Computed values

formula, symmetry, case, method, remark, result
tetragonal Fe2Ge2Yb, I4/mmm, "Zn_Ge defect, 1 out of 10", rVV10, 4f moments left out, density of states within about 0.4 eV of the Fermi energy 0.715 states/eV per atom; spin polarisation near the Fermi level -30.53 %; M_tot per cell 16.86 μB; largest local magnetic moment (spin contribution) 1.918 μB
orthorhombic AsIn5PSb3(010) surface, Imm2, 4.5 Å thick, HSE06 hybrid DFT, -, conduction band minimum below the vacuum level 3.7 eV
monoclinic Cu8GaY3, Cm, -, r2SCAN meta-GGA, -, lattice constant a 8.853 Å; b lattice parameter 5.114 Å; c-axis length 8.899 Å
tetragonal CoRhSi2Sr, I-4m2, "neutral V_Co defect, 25-atom supercell", r2SCAN meta-GGA, -, density of states within about 0.4 eV of the Fermi energy 0.390 states/eV per atom